[DFT (LDA)] C6H4F4Br2Bi2 (P-1): direction-averaged hole mass m_h (harmonic mean) = 1.190 mₑ
[DFT (PBEsol)] Cs3 O4 Ta1 (I-42m): direction-averaged hole mass m_h (harmonic mean) = 2.353 mₑ, arithmetic mean of the Voigt and Reuss shear moduli = 7.36 GPa, VRH Young's modulus = 20.36 GPa, second-order elastic constant C11 = 38.69 GPa, second-order elastic constant C12 = 22.94 GPa
[r2SCAN+D3(BJ)] C3H6O (P21/c), at 6 GPa (remark: doubtful): direction-averaged hole mass m_h (harmonic mean) = 3.613 mₑ
[SCAN+rVV10] B2 Ba1 F2 O3 (P31m) (remark: doubtful): direction-averaged hole mass m_h (harmonic mean) = 1.835 mₑ
[mBJ] Li2Ba2AsBi (P-6m2): direction-averaged hole mass m_h (harmonic mean) = 0.319 mₑ
[DFT (PBEsol)] Au1 K3 Na2 O2 Te1 (P-4m2), +2% biaxial strain in the (001) plane: direction-averaged hole mass m_h (harmonic mean) = 1.448 mₑ, total energy per atom referenced to zero strain = 3.139 meV atom⁻¹, direction-averaged in-plane stress σ_ip (positive for tension) = 0.987 GPa
[HSE12s] Bi1 Hf1 La1 O6 (P312) (remark: doubtful): direction-averaged hole mass m_h (harmonic mean) = 1.929 mₑ
[DFT (PBEsol)] Ba2 Nb1 O6 Tl1 (C2/m) (remark: doubtful): direction-averaged hole mass m_h (harmonic mean) = 0.742 mₑ
[MGGAC] C6H5IN2 (P-1) (remark: doubtful): direction-averaged hole mass m_h (harmonic mean) = 3.823 mₑ
[TASK] Cd1 Hg1 Mg2 Te4 (I-4), -1.5% biaxial strain in the (001) plane: direction-averaged hole mass m_h (harmonic mean) = 0.395 mₑ
[DFT (r2SCAN)] Mg2 N4 P1 Ti1 (Fmm2): direction-averaged hole mass m_h (harmonic mean) = 2.008 mₑ, largest local spin magnetic moment μ_spin = 0.692 μ_B
[DFT (PBEsol)] NaAgTa2N4 (C2), C2 order (remark: doubtful: it relaxed to a cell whose proportions differ from the given one's by over 8%): direction-averaged hole mass m_h (harmonic mean) = 1.777 mₑ, energy per atom referenced to the I-4 atomic arrangement = 1.078 meV atom⁻¹
[DFT (r2SCAN)] As3 Ga4 In1 P2 (Imm2), -3% uniaxial strain along [010]: direction-averaged hole mass m_h (harmonic mean) = 0.303 mₑ
[GLLB-SC] disodium disulfide (Cmce), +0.75% shear strain between [100] and [010]: direction-averaged hole mass m_h (harmonic mean) = 1.778 mₑ
[rVV10] F1 Ga1 S1 (P3m1), at 0.5 GPa: direction-averaged hole mass m_h (harmonic mean) = 1.719 mₑ
[OFR2] Pd1 S2 Si1 Te1 (C2/m): direction-averaged hole mass m_h (harmonic mean) = 7.107 mₑ